Computed values

formula & symmetry & system & theory & remark & result \\
\hline
TiMoNbC3 & C2 & - & PBEsol & doubtful: it relaxed to a cell whose proportions differ from the given one's by over 8% & mean density of states in a window of roughly ±0.4 eV centred on E$_{F}$ 0.396 states/eV per atom; highest Γ-point phonon frequency of the simulation cell 702.1 cm^-1 \\
RbKLi$_{2}$Se$_{2}$ (rubidium potassium lithium selenide) & P4mm, tetragonal & - & PBEsol & - & conduction-band effective mass 0.26 m0 \\
Ba2SrAs2 & P-3m1 & +0.75% biaxial strain in the (0001) plane & PET-OMAD-S (machine-learned potential) & without LO-TO splitting & top zone-centre optical mode 140 cm^-1 \\
Nb-Fe-Ni-Sn compound Nb$_{2}$FeNiSn$_{2}$ & I-42d, tetragonal & - & PBEsol & - & mean atomic volume 17.3 Å³/atom \\
ScAgCd2 & Fm-3m & - & HSE06 & without LO-TO splitting & top zone-centre optical mode 208 cm^-1 \\
MgHgZnSe$_{3}$ (magnesium mercury zinc selenide) & P3m1, trigonal & -3% equibiaxial strain in (11-20), other strain components zero & PET-MAD-S 1.6 (machine-learned potential) & - & lowest zone-centre optic mode frequency (negative when imaginary) 21.38 cm^-1 \\
LaYAg$_{2}$Te$_{4}$ (lanthanum yttrium silver telluride) & P2$_{1}$, monoclinic & - & HSE06 & - & highest Γ-point phonon frequency of the simulation cell 180.1 cm^-1; E$_{mix}$ (ref. YAgTe$_{2}$ and LaAgTe$_{2}$, both P212121) 3.819 meV/atom \\
YScZnAg & F-43m & - & vdW-DF3-opt1 & without LO-TO splitting & top zone-centre optical mode 178 cm^-1 \\